Calculated properties

tetragonal AgCu(100) surface (P4/nmm), 8.5 Å film | HISS (remark: doubtful: it includes the strain energy of another functional's geometry) | surface energy: 1.12 J/m²
orthorhombic VNbO$_4$(010) surface (Pbcn), 11.5 Å film | r2SCAN | largest spin moment on one atom: 1.523 μB
HfTaS2Te2 (P3m1), neutral S vacancy (next to 3 Ta), 24-atom cell | r2SCAN+D3(BJ) | density of states within about 0.4 eV of the Fermi level: 0.325 states/eV per atom
monoclinic FePt$_2$Ni$_6$ (C2/m) | PBEsol (remark: without LO-TO splitting) | highest zone-center phonon frequency: 266 cm⁻¹
Ir3Rh (P63/mmc), (0001) surface, 6.6 Å film | r2SCAN | density of states within about 0.2 eV of the Fermi level: 1.690 states/eV per atom
orthorhombic Ba$_6$Au$_3$SbAs$_2$ (Immm) | LDA (remark: doubtful: it includes the strain energy of another functional's geometry) | energy of mixing from Ba2AuSb and Ba2AuAs in the Fm-3m structure: -0.780 meV/atom
Li3AgCu2P2S8 (C2) | PBEsol (remark: doubtful) | mean electron effective mass: 1.19 electron masses
tetragonal NbWMo$_6$ (P4/mmm), Bi at the W position ($\mathrm{Bi_{W}}$), 1 in 4 | MACE-MPA-0 (machine-learned potential) | substitution energy: 2.59 eV
hexagonal CoPt$_5$ (P$\bar{6}$2m) | PBEsol | elastic constant C13: 207.9 GPa | elastic constant C33: 383.2 GPa | elastic constant C44: 48.55 GPa | largest spin moment on one atom: 2.130 μB | Poisson's ratio (Hill average): 0.374 | longitudinal speed of sound in a polycrystal: 4.317 km/s
monoclinic AlInB$_4$SbAs$_5$ (Cm) | HSE06 (remark: doubtful: it includes the strain energy of another functional's geometry) | formation energy: 0.10 eV per atom
Mo3N2 (R-3m), (10-11) surface, 9.8 Å film | mBEEF (remark: doubtful: it includes the strain energy of another functional's geometry) | surface energy: 2.43 J/m²
tetragonal La$_2$Pd$_3$InSi$_4$ (P$\bar{4}$m2), neutral antisite Pd on the La sublattice ($\mathrm{Pd_{La}}$), 30-atom cell, from the pure elements | PET-OMat-S (machine-learned potential) | formation energy: 3.59 eV